Calculated properties

With r2SCAN+U, we obtain for RbNiAsO4 in R-3, No. 148 a maximum local magnetic moment of 1.72 μ_B, a spontaneous magnetization of 0.00 T and a ferromagnetic stabilization energy relative to the lowest competing magnetic order of -5 meV per magnetic atom.